1. KPt$_2$Pb$_2$ in C2/m: r²SCAN distance between the nearest platinum and lead atoms 2.75 Å, distance between the nearest potassium and platinum atoms 3.31 Å
2. Hf$_2$RhZn in P4/mmm: r²SCAN distance between the nearest hafnium and rhodium atoms 2.81 Å, distance between the nearest hafnium and zinc atoms 2.85 Å
3. Y$_4$CoAl in F$\bar{4}$3m: r²SCAN distance between the nearest yttrium and cobalt atoms 2.75 Å, nearest-neighbour Al–Al distance 2.91 Å, distance between the nearest yttrium and aluminum atoms 3.28 Å
4. Rb2CeUS4 in P2/m: r²SCAN+rVV10 distance between the nearest uranium and sulfur atoms 2.83 Å, distance between the nearest cerium and sulfur atoms 2.88 Å, distance between the nearest rubidium and sulfur atoms 3.32 Å
5. Sr$_2$NiIr$_2$ in Immm: r²SCAN nearest-neighbour Ir–Ir distance 2.47 Å, distance between the nearest nickel and iridium atoms 2.58 Å, distance between the nearest strontium and nickel atoms 3.11 Å
6. Li$_2$AlBS$_4$ in I$\bar{4}$: r²SCAN distance between the nearest boron and sulfur atoms 1.94 Å, distance between the nearest aluminum and sulfur atoms 2.26 Å, distance between the nearest lithium and sulfur atoms 2.38 Å
7. RbCoFeF6 in P-1: r²SCAN+U distance between the nearest iron and fluorine atoms 1.92 Å, distance between the nearest cobalt and fluorine atoms 1.98 Å, distance between the nearest rubidium and fluorine atoms 2.89 Å
8. NbRh in Pmma: r²SCAN distance between the nearest niobium and rhodium atoms 2.74 Å